With r2SCAN+rVV10, we obtain for the band of the O-H stretch of OH bonded to Ga (the higher in wavenumber of 2 such; one mode per cell) at the reacting site after the step O-GaMe2* + H2O → O-GaMe(OH)* + CH4 (earlier: GaMe3 binds at O-H and loses Me as CH4) on amorphous InGaZnO4 with 6.9 OH per nm² (1.2 nm² cell) (remark: such values missed their lab check in r2SCAN+rVV10; one small patch, and a learned potential made the glass; the product may have lower forms) a harmonic frequency of 3800 cm-1, a Morse estimate of the anharmonic vibrational wave number of 3614 cm-1 and a harmonic frequency of the deuterated isotopologue (D replacing H) of 2766 cm-1.
With HSE06 (partly with r2SCAN force constants) + T-matrix, we obtain for Mg replacing Ge in zincblende GeSi (chemically ordered model, uncharged defect, 2 unpaired e⁻) (remark: not checked against measurements; leaves out scattering by the defect's spin or reorientation; the change in the bonds probably reaches beyond the atoms calculated; rough, as its electronic state depends on the k-points; the real, disordered material conducts heat much less well) a lowest-lying phonon scattering resonance frequency, phase-shift derived, sharp or broad of 2.4 THz.